| crystal | space group | functional | mixing energy relative to KMgAsO4 and KZnAsO4 in the I-4 structure [meV/atom] |
|---|---|---|---|
| K3Mg2ZnAs3O12 | C2 | r2SCAN | -0.005 |